Task: estimate the PBE result for the (100) surface of ZrGeTe in P4/nmm (7.7 Å film).
Answer: average nearest-neighbor distance 2.819 Å, height difference between the highest and lowest nuclei in the film 6.332 Å and shortest interatomic contact 2.672 Å

Task: estimate the PBE result for a thin film exposing the (11-20) face of VTaC2 (thickness ≈ 9 Å, indexed as {110} in the underlying cubic cell, W substituted for the outermost V).
Answer: average nearest-neighbor distance 2.108 Å, thickness excluding van der Waals radii 7.905 Å and minimum distance d_min from a substitution site to any atom in the rest of the slab 2.016 Å

Task: estimate the LDA result for orthorhombic Hg2Zn3SeTe4(010) surface in Imm2 (8.7 Å thick film).
Answer: average nearest-neighbor distance 2.576 Å, height difference between the highest and lowest nuclei in the film 7.294 Å and shortest interatomic contact 2.440 Å

Q: What does PBE give for hexagonal La2Sn(10-10) surface in P63/mmc (14.7 Å thick film)?
A: The average nearest-neighbor distance is 3.231 Å, the height difference between the highest and lowest nuclei in the film is 12.97 Å and the shortest interatomic contact is 3.163 Å.

Task: estimate the r²SCAN result for monoclinic HfSnO4(100) surface in C2/m (5.3 Å thick film).
Answer: average nearest-neighbor distance 2.040 Å, height difference between the highest and lowest nuclei in the film 3.560 Å and shortest interatomic contact 2.023 Å

Q: What does PBEsol give for orthorhombic TiNbMo2(010) surface in Imm2 (8.8 Å thick film)?
A: The average nearest-neighbor distance is 2.618 Å, the height difference between the highest and lowest nuclei in the film is 6.574 Å and the shortest interatomic contact is 2.580 Å.

Task: estimate the PBEsol result for hexagonal RhB(10-10) surface (8.7 Å thick film).
Answer: average nearest-neighbor distance 2.081 Å, height difference between the highest and lowest nuclei in the film 7.585 Å and shortest interatomic contact 1.957 Å

Q: What does PBE give for orthorhombic GeSe2(100) surface in Fdd2 (6.9 Å thick film)?
A: The average nearest-neighbor distance is 2.353 Å, the height difference between the highest and lowest nuclei in the film is 6.168 Å and the shortest interatomic contact is 2.289 Å.

Q: What does PBEsol give for alpha-WP2(100) surface (11.1 Å thick film)?
A: The average nearest-neighbor distance is 2.404 Å, the height difference between the highest and lowest nuclei in the film is 9.410 Å and the shortest interatomic contact is 2.235 Å.

Q: What does PBEsol give for trigonal Cu2HfP2(0001) surface in P-3m1 (18.3 Å thick film)?
A: The average nearest-neighbor distance is 2.330 Å, the height difference between the highest and lowest nuclei in the film is 15.83 Å and the shortest interatomic contact is 2.189 Å.

Q: What does PBE give for rhombohedral Al4PAs2Sb(11-20) surface in R3m (4.1 Å thick film)?
A: The average nearest-neighbor distance is 2.406 Å, the height difference between the highest and lowest nuclei in the film is 3.070 Å and the shortest interatomic contact is 2.305 Å.

Q: What does PBEsol give for ferroelectric orthorhombic ZrO2(100) surface (7.9 Å thick film) (remark: doubtful: the cells may differ in a second way, such as a distortion that only some of them made, so their differences needn't come from the stated change)?
A: The average nearest-neighbor distance is 2.021 Å and the shortest interatomic contact is 2.015 Å.

Task: estimate the PBE result for monoclinic In4NPAs2(010) surface in Cm (10.3 Å thick film).
Answer: average nearest-neighbor distance 2.385 Å, height difference between the highest and lowest nuclei in the film 9.145 Å and shortest interatomic contact 2.098 Å

Task: estimate the PBEsol result for trigonal ordered AlP0.5As0.5(11-20) surface in P3m1 (11.8 Å thick film).
Answer: average nearest-neighbor distance 2.369 Å, height difference between the highest and lowest nuclei in the film 10.48 Å and shortest interatomic contact 2.305 Å

Q: What does PBEsol give for tetragonal Cr2Tl(100) surface in I4/mmm (4.5 Å thick film) (remark: doubtful)?
A: The average nearest-neighbor distance is 2.343 Å, the height difference between the highest and lowest nuclei in the film is 4.612 Å and the shortest interatomic contact is 1.948 Å.

Task: estimate the PBEsol result for a thin film exposing the (001) face of ThN (thickness ≈ 13 Å, La substituted for the outermost Th).
Answer: average nearest-neighbor distance 2.442 Å, thickness excluding van der Waals radii 10.32 Å and minimum distance d_min from a substitution site to any atom in the rest of the slab 2.472 Å